Calculated properties

HfC (hafnium carbide) (I4/mmm), fluorine-on-carbon substitution (FC), +1% (001) epitaxial strain, dopant fraction 1/16 by GGA-PBEsol (remark: doubtful) => substitution energy -3.01 eV
Be<sub>4</sub>Te<sub>3</sub>Se (P-43m), bismuth-on-tellurium substitution (BiTe), site fraction 1/12 by DFT-LDA => calculated widest gap near the Fermi level 1.290 eV, calculated gap between filled and empty levels 0.000 eV
In3GaAl2N6 (P1), P substituting for N (site 2 of 6), 1 in 12 by HSEsol => calculated widest gap near the Fermi level 1.005 eV, calculated gap between filled and empty levels 1.005 eV
FeAs2 (Pnnm), neutral Ar interstitial, 24-atom cell by r2SCAN meta-GGA => net spin moment of the cell 1.998 μB, largest spin moment on one atom 0.786 μB
TlGaSe<sub>2</sub> (thallium gallium diselenide) (I4/mcm), (100) face, 7.8 Å slab by HSE06@PBE => ionization energy 6.11 eV
cubic boron nitride, (110) face, 10.2 Å slab by vdW-DF-cx (remark: doubtful: it includes the strain energy of another functional's geometry) => surface energy 3.40 J/m²
AlAs (aluminum arsenide) by HSE06@PBE => calculated band gap 2.09 eV; vs experiment: band gap 2.16 eV (cubic, indirect)
Fe5CoNi4 (P2/m) by MACE-MPA-0 (machine-learned potential) => lowest optical phonon at the zone centre (negative if imaginary) 76.00 cm⁻¹